Calculations on solid Al(thf)Cl3 (molecular crystal, space group P21, hypothetical packing copied from the Ga analogue) with rev-vdW-DF2 yield an average length of the Al–Cl bonds of 2.135 angstrom, an average length of the Al–O bonds of 1.841 angstrom, a shortest intermolecular Cl···H distance of 2.72 angstrom, a shortest intermolecular Cl···C distance of 3.61 angstrom, a shortest intermolecular Cl···O distance of 3.39 angstrom and a shortest intermolecular Cl···Al distance of 4.03 angstrom.